{"formula": "SnSb2Te4 on TiNBr", "xc": "r²SCAN+rVV10 with HSE06 band edges", "remark": "unreliable, as it has next to no gap", "ΔEc (SnSb₂Te₄ relative to TiNBr) [eV]": 0.251}
{"formula": "Ga₀.₈₇₅In₀.₁₂₅As/Al₀.₆₂₅In₀.₃₇₅As heterojunction on a (001) GaAs substrate", "xc": "HSE06 with spin–orbit coupling", "ΔEc (Al0.625In0.375As relative to Ga0.875In0.125As) [eV]": 0.365, "ΔEv (Ga0.875In0.125As relative to Al0.625In0.375As) [eV]": 0.261, "theoretical energy gap of Ga0.875In0.125As [eV]": 1.09, "theoretical energy gap of Al0.625In0.375As [eV]": 1.72}
{"formula": "cubic strontium titanate (110)/tetragonal CuBSe₂ (101) interface, lattice match 2", "xc": "r²SCAN+rVV10 with HSE06 band edges", "ΔEv (SrTiO₃ relative to CuBSe₂) [eV]": -2.71, "ΔEc (SrTiO₃ relative to CuBSe₂) [eV]": -1.72}
{"formula": "P63/mmc WB2(0001) on P63/mmc YSF(0001)", "xc": "r²SCAN+rVV10", "remark": "this method failed a lab check: work of separation", "work of separation per unit area [J m⁻²]": 1.11}